First-principles data

HSE06 run on trigonal Ti4CP2N (P-3m1) finished: calculated band gap = 0.00 eV
PBEsol+DMFT run on Sc6MnAs2, (10-10) slab, thickness t ≈ 12 Å (ordered-cell indices), La substitution at the outermost Sc sites finished: calculated band gap = 0.00 eV
vdW-DF2 run on monoclinic W2Co3Pt4 (100) (C2/m), 12.1 Å thick finished: calculated band gap = 0.00 eV
HSE06 run on tetragonal YFe2GeP (I4mm) finished: calculated band gap = 0.00 eV
HSE06 run on hexagonal Sc2SbTe (P63/mmc) finished: calculated band gap = 0.00 eV
r2SCAN run on tetragonal TaRuAu (110) (I4mm), 7.0 Å thick finished: calculated band gap = 0.00 eV
HSE06 run on CrB-type SrGe (001), 18.6 Å thick finished: calculated band gap = 0.00 eV
HSE06 run on orthorhombic Ag3BiTe4 (010) (Pmn21), 15.5 Å thick finished: calculated band gap = 0.00 eV
optB88-vdW run on tetragonal HfZr4Zn5 (110) (P4/mmm), 9.3 Å thick finished: calculated band gap = 0.00 eV
HSE06 run on Ba2CdAsBi (Cmc21), (110) surface, 9.1 Å film finished: calculated band gap = 0.96 eV
vdW-DF-cx run on orthorhombic ScZr2In3 (Cmmm) finished: calculated band gap = 0.00 eV
HSE06 run on triclinic HfTi3Se8 (P1) finished: calculated band gap = 0.79 eV
HSE06 run on monoclinic Ca4FeNi2C5 (C2/m) (remark: not the ground state; doubtful: the cell isn't fully relaxed) finished: calculated band gap = 0.00 eV
CAM-B3LYP run on monoclinic NaSbSeS (P2/m) finished: calculated band gap = 3.76 eV
PBEsol+DMFT run on CrPdP, (10-10) slab, approx. thickness 11 Å, Mn instead of the outermost Cr finished: calculated band gap = 0.00 eV
HSE06 run on rhombohedral PdNiF6 (11-20) (R-3), 9.8 Å thick finished: calculated band gap = 2.85 eV